Computed values

We ran rev-vdW-DF2//r2SCAN+rVV10 on the reaction Zr* + 4 F* + CH4(g) → Zr vacancy + ZrF3(CH3)(g) + HF(g) at a top Zr atom (originally bonded to 6 F) on amorphous ZrF4 (1.39 nm² cell) (remark: r2SCAN+rVV10 missed its lab check on which materials etch; one site of one small amorphous model) and found that its overall ΔE per removed atom is 4.72 eV.
When tricarbonyl(trimethylenemethane)ruthenium adsorbed on a full inhibitor layer of acetylacetone (enol) (bound by Hacac + OH* → C5H7O2* + H2O; 2.0 per nm²), less one molecule per cell, on amorphous TiO2 with 4.1 OH per nm² (1.46 nm² cell, gas at 10 Pa) is calculated with transition-state theory on r2SCAN+rVV10 (remark: not checked against measurements; one patch of a glass that a learned potential made; with estimated vibrations), the lg θ_eq for molecular adsorption at 250 °C, with no reactions considered is -6.9.
We ran PBE0-D3(BJ)/SMD//B3LYP-D4 on aqueous Si-C hydrolysis of low-k OSG (cluster model SiF3-CH3) (in neat water with 4 additional explicit waters, associative route) (remark: this method missed its lab check; the change with temperature is unreliable) and found that its log10 of the Eyring rate constant per bond (s⁻¹) in pure water at 80 °C is -10.6 and its log10 of the Eyring rate constant per bond (s⁻¹) in pure water at 160 °C is -8.1.
We ran r2SCAN+rVV10 on one Mn atom on a perfect GaS monolayer without a substrate (at the transition state for crossing the sheet) and found that its vertical distance from the sheet midplane is 0.98 Å, its QTAIM charge of Mn is 0.60 e, its Hirshfeld atomic spin moment, Mn is 3.12 μB, its total spin magnetic moment is 3 μB, its nearest-neighbor Mn–Ga distance is 2.27 Å and its nearest-neighbor Mn–S distance is 2.40 Å.
When gaseous TiH2Cl (name: chlorodihydridotitanium) is calculated with ωB97M-V without VV10//ωB97X-D3(BJ), the dipole moment is 0.77 D.
When the reaction O-H* + Ru(PhEt)(Et-chd) → O-Ru(PhEt)(Et-chd·H)* (Ru(PhEt)(Et-chd) = (1-ethyl-1,4-cyclohexadiene)(ethylbenzene)ruthenium) at a full inhibitor layer of bis(dimethylamino)dimethylsilane (bound by SiMe2(NMe2)2 + H* → SiC4H12N* + C2H7N; 2.1 per nm²), less one molecule per cell, on amorphous SiO2 with 4.1 OH per nm² (1.45 nm² cell) is calculated with optB88-vdW//r2SCAN+rVV10 (remark: not checked against measurements; one patch of a glass that a learned potential made; the reference layer relaxed to a lower form; the slab has a lower form), the ΔE_rxn (separated reactants → adsorbed products) is -0.47 eV.
When a C atom (in C2H6In; bonded to 3 H and In; one of 2 alike) of reacted InMe3 (split into C2H6In (on F) and CH3 (on Hf)) on fluorinated (-111) surface of monoclinic HfO2 with 18.3 F atoms per nm² (areal coverage of 0.76 per square nanometer) is calculated with r2SCAN on r2SCAN+rVV10 geometries (remark: the surface is metastable, as it has a lower form; other products may be lower), the net Bader charge of the carbon atom in the ground state is -0.39 e, the net Bader charge of the core-ionized carbon atom, core-hole charge included is -1.20 e and the gain in QTAIM electron population of the adsorbate due to the core hole (exaggerates the charge transfer) is 0.11.
When Zr2Cu [C2/m] (r2SCAN structure, axes b < c < a) is calculated with LAK, the average carrier speed at the Fermi level is 2.87 ×10⁵ m/s.
When the reaction Nb-O + H2O → Nb-OH + H-O of one molecule with one Nb-O bond in glassy Nb2O5 (average of 3 typical bonds) is calculated with r2SCAN on r2SCAN+rVV10 geometries (remark: the same calculation in r2SCAN+rVV10 missed its lab check on reaction energies; a learned potential made the glass; the search is unsure in glasses with a metal; at some sites the attacked bond doesn't fully break), the energy change on reaction, starting from the free gas and the gas-free glass (negative when favoured) is 0.00 eV.
When the band of the symmetric C-H stretch of CH2 bonded to C and Si (one mode per cell) at the reacting site after the step N-H* + Si(nPr)Cl3 → N-Si(nPr)Cl2* + HCl on NH2/NH-terminated β-Si3N4(0001) (6.0 NH2 nm⁻², 6.0 NH nm⁻²) (lateral cell size 1.5 nm²) is calculated with r2SCAN+rVV10 (remark: the product may have lower forms), the mean length of the bonds involved in the stretch is 1.099 Å and the interatomic force constant along the bond axis, from the Cartesian Hessian is 28.6 eV/Å².
We ran HSE06 ΔSCF on r2SCAN geometries on an In atom (with a share of the trapped electrons; neighbours O at 2.10, 2.17, 2.23 and 2.36 Å; nearest metal In at 2.80 Å; 4.63 Å from the defect) at interstitial H (charge -1; as a hydroxyl; nearest metals Ga at 2.4 Å, In at 2.6 Å, In at 2.8 Å, Ga at 2.8 Å and In at 2.8 Å) in amorphous InGaZnO4 with a low mass density of 5.53 g cm⁻³ (remark: not checked against measurements; a learned potential made the glass; the structure isn't a minimum in HSE06; metals trap two of the electrons, and in HSE06 such forms are almost never as stable as charge +1; includes a lasting rearrangement of the glass; without the cell's charged background, about 0.2 eV higher per unit of positive charge) and found that its E_B(In 3d) − ⟨E_B(In 3d, defect-free film)⟩ is -0.27 eV.
We ran PBEsol on r2SCAN geometries on Cr replacing W at the peak of the γ-surface path for a 1/2[1-11] displacement on (110) in W (tungsten) [No. 229] (remark: not checked against measurements; the guest's magnetic state differs between sites; this method finds another magnetic state) and found that its ΔE_seg (site adjacent to the fault plane, nearest position, negative = segregation favored) is -0.114 eV.
We ran rev-vdW-DF2 on TiCp adsorbed on Si-terminated C54-TiSi2(111) and found that its closest Ti(ads)–Si(surf) contact is 2.59 Å, its nearest-neighbor distance from adsorbate Ti to surface Ti is 2.79 Å, its maximum Ti-C bond length within the adsorbate is 2.37 Å and its C–C bond length in the adsorbate is 1.42 Å.
When the gas-phase dissociation SnCl3(dmae) → SnCl3 + dmae (dmae: 2-dimethylaminoethoxo) is calculated with ωB97M-V//ωB97X-D3(BJ) (remark: not checked against measurements), the D_0 is 3.72 eV.
When the reaction N(surface) + 3 HCl(g) → 3 Cl(surface) + NH3(g) on initially bare TiN(111), ending in Ti, after replacing 3.2 N per nm² by 3 Cl each (lateral cell area of 0.93 nm²) is calculated with rev-vdW-DF2//r2SCAN+rVV10 (remark: not checked against measurements; its electronic state is in doubt; r2SCAN+rVV10's magnetism here may be an artefact), the average ΔE of reaction over the coverage range from zero to the present coverage is -5.64 eV and the coverage-averaged reaction energy, 1.1 nm⁻² → this coverage is -5.38 eV.
We ran LAK + Boltzmann transport with a constant mean free path on Mg2Ir5GaB2 [No. 127] (r²SCAN geometry) (remark: not checked against measurements) and found that its three-axis average of the transverse orbital MR at a field-mean free path product of 100 T nm is 3.7 %, its three-axis average of the transverse orbital MR at a field-mean free path product of 1000 T nm is 77 %, its longitudinal orbital magnetoresistance Δρ/ρ at Bℓ = 100 T nm, averaged over three axes is 2.0 % and its longitudinal orbital magnetoresistance Δρ/ρ at Bℓ = 1000 T nm, averaged over three axes is 37 %.
When the reaction Si-F + H2O → Si-OH + HF of one molecule with one Si-F bond in 7 at.% F-doped silica glass (SiOF) modeled as Si36F8O68 (at one 1.58 Å bond picked as typical, with the attacked Si bonded to F at 1.58, O at 1.60, O at 1.61 and O at 1.61 Å, and the leaving F to 1 Si, in the product) is calculated with r2SCAN+rVV10 (remark: the glass is a bond-switching model), the partial charge of the attacked silicon from Bader analysis is 3.26 e and the Bader charge on the O atom of the molecule is -1.48 e.
We ran harmonic transition-state theory on optB88-vdW//rev-vdW-DF2 on decomposition of adsorbed HCOOH to adsorbed HCO and adsorbed OH on the Ir(211) surface (remark: the same calculation in rev-vdW-DF2 missed its lab check on barriers) and found that its log10 of the rate constant of the forward reaction in s⁻¹ at 200 °C is 7.0, its log10 of the rate constant of the forward reaction in s⁻¹ at 300 °C is 7.8, its log10 of the rate constant of the forward reaction in s⁻¹ at 400 °C is 8.4, its log10 of the site-normalized backward rate constant in s⁻¹ at unit coverages, 300 °C is 0.2 and its log10 of the reaction probability per gas-surface collision at 300 °C is -0.1.
When the aqueous cleavage of the B-O bond of B(OH)2-OPO(OH)2 (a cluster model of borophosphosilicate glass) by OH⁻ (3 additional explicit water molecules, 1 M etchant, associative mechanism) is calculated with PBE0-D3(BJ)/SMD//B3LYP-D4 (remark: this method missed its lab check; the change with temperature is unreliable), the log10 of the pseudo-first-order Eyring rate constant per bond in s⁻¹ at 80 °C and 1 mol/L etchant is 7.9.
When *CH2C(CH2)O + *O → *CH2C(CH)O + *OH on Ru(10-15) is calculated with harmonic transition-state theory on rev-vdW-DF2 (remark: this method missed its lab check on barriers), the base-10 logarithm of the per-site forward rate constant in s⁻¹ at 200 °C and unit coverages is -3.2, the base-10 logarithm of the per-site forward rate constant in s⁻¹ at 300 °C and unit coverages is -0.4, the base-10 logarithm of the per-site forward rate constant in s⁻¹ at 400 °C and unit coverages is 1.7 and the log10 of the site-normalized backward rate constant in s⁻¹ at unit coverages, 300 °C is 0.5.
When substitutional Mo on the Zr site in Pb2ZrTiO6 (PZT 50/50) [No. 160] is calculated with r2SCAN with HSE06 band edges (remark: a charge may not be stable; such peaks were too low in GaN), the luminescence band maximum for radiative capture of a hole by the defect with charge +1 is 1.41 eV.
When F on O's site in wurtzite ZnO [P63mc] (charge +1, atom: Zn with 3 O at 1.92 to 1.93 Å and 1 F at 2.17 Å, 2.2 Å from the defect) is calculated with HSE06 ΔSCF on r2SCAN geometries (remark: such values missed their lab check, which had only other elements), the change in zinc 2p binding energy from its perfect-crystal value is 1.03 eV.
When the reaction Ti-O + H2O → Ti-OH + H-O of one molecule with one Ti-O bond in glassy SrTiO3 (at one 1.96 Å bond picked for a low product, with the attacked Ti bonded to 5 O, and the leaving O to 2 Ti and 1 Sr at angles of 103° and 121° to the bond, at the transition state) is calculated with r2SCAN+rVV10 (remark: a learned potential made the glass; other bonds change too; the attacked bond doesn't fully break), the partial charge of the attacked titanium from Bader analysis is 2.19 e, the Bader charge on the leaving O atom is -1.32 e, the Bader charge on the O atom of the molecule is -1.35 e and the partial charge (Bader) on the transferred H is 0.62 e.
We ran r2SCAN+rVV10 on a free-standing rock-salt (Fm-3m) AlN(100) slab with 5 cation layers (no adsorbates) (remark: not checked against measurements; the k-mesh can miss a band edge) and found that its E_vac − E_CBM(bulk) averaged over both faces is -0.73 eV.